Computed values

| Compound | Space group | System | Functional | Remark | Result |
|---|---|---|---|---|---|
| TmSb | Fm-3m, No. 225 | - | DFT (LDA) | - | spin polarization P close to the Fermi level -90.57 %; maximum site-projected spin moment 1.530 Bohr magnetons |
| VSe2 | - | 2D sheet | PW91 | - | spin polarization P close to the Fermi level -13.64 % |
| CaRuO2Se | P4/mmm, No. 123 | - | DFT-PBEsol | doubtful | spin polarization P close to the Fermi level 8.07 %; maximum site-projected spin moment 0.178 Bohr magnetons |
| VGe3 | Pm-3n, No. 223 | +0.75% uniaxial strain parallel to [111] | DFT-PBE | doubtful | spin polarization P close to the Fermi level -37.11 % |
| europium-intercalated graphite (EuC6) | - | - | DFT-PBEsol | - | spin polarization P close to the Fermi level 40.13 %; maximum site-projected spin moment 6.652 Bohr magnetons |
| Fe2Au3 | I4/mmm, No. 139 | - | WC | doubtful | spin polarization P close to the Fermi level -64.62 % |
| Li2FeO3 | C2/m, No. 12 | (001) plane strained biaxially by -2% | DFT-PBEsol | doubtful: the average over energy may be far from the value at the Fermi level itself, and can even change the other way | spin polarization P close to the Fermi level -99.66 % |
| Fe5ZnO8 | F-43m, No. 216 | +1.2% uniaxial strain parallel to [110] | DFT-PBE | - | spin polarization P close to the Fermi level -41.91 %; maximum site-projected spin moment 3.820 Bohr magnetons; strain energy 0.720 meV atom⁻¹; σ (uniaxial, tension positive) 1.915 GPa |
| Mn6FePd | Pm-3, No. 200 | - | DFT-PBE | not the ground state | spin polarization P close to the Fermi level 10.02 %; maximum site-projected spin moment 1.246 Bohr magnetons; Voigt–Reuss–Hill shear modulus 77.43 GPa; Hill-averaged Young's modulus 209.3 GPa; second-order elastic constant C11 423.1 GPa; second-order elastic constant C12 140.7 GPa |
| PdFe3 | Fm-3m | - | DFT-PBEsol | doubtful | spin polarization P close to the Fermi level -70.18 % |
| Rb2AgTiF6 | Fm-3m, No. 225 | - | DFT-PBE | - | spin polarization P close to the Fermi level 97.73 %; maximum site-projected spin moment 0.706 Bohr magnetons |
| Pb2RuSnO6 | P4/mmm, No. 123 | - | DFT-r2SCAN | - | spin polarization P close to the Fermi level -88.23 % |